We ran r2SCAN on Na4CeSc3Se8 in R-3m and found that its cerium site moment is 0.99 μB.
We ran r²SCAN+rVV10 on Li2SrNpCl8 in P2/m and found that its neptunium site moment is 2.84 μB.
We ran r2SCAN on Na3NpTi2S6 in C2/m and found that its neptunium site moment is 3.39 μB and its titanium site moment is 0.91 μB.
When UHf2Se6 in C2/m is calculated with r²SCAN+rVV10, the uranium site moment is 1.97 μB.
When Fe2AlSi in Pm-3m is calculated with r2SCAN, the iron site moment is 0.21 μB.
When NaTl2MnCl6 in I4/m is calculated with r²SCAN+U+rVV10, the manganese site moment is 3.74 μB.
We ran r2SCAN on Cs2NaAmF6 in Fm-3m and found that its americium site moment is 5.37 μB.
We ran r²SCAN+rVV10 on Ca3AuSb2 in Pnma and found that its gold site moment is 0.03 μB.
We ran r2SCAN on FeCu4ZnAl2 in P4/mmm and found that its iron site moment is 2.86 μB.
When U4PuO10 in R-3m is calculated with r²SCAN+U, the plutonium site moment is 4.01 μB.
When Fe2CoNi9 in P4/mmm is calculated with r2SCAN, the iron site moment is 3.17 μB and the cobalt site moment is 2.06 μB.
When BiSnIrO6 in P-31c is calculated with r2SCAN, the iridium site moment is 0.79 μB and the oxygen site moment is 0.13 μB.